DFT results

With r2SCAN+rVV10//rev-vdW-DF2, we obtain for AlCl adsorbed on Al-terminated NiAl(100) (remark: the same calculation in rev-vdW-DF2 missed its lab check) an adsorption energy ΔE_ads (exothermic negative) of -3.07 eV and a formation energy w.r.t. Al(s) + HCl(g) + H₂(g) of -2.30 eV.